1. Ta2Sn3S10 in P-3m1: DFT (LDA) calculated band gap 0.0 eV
2. C24H15AsF6O8S8 in P-1: HSE06+D3(BJ) calculated smallest direct gap 0.268 eV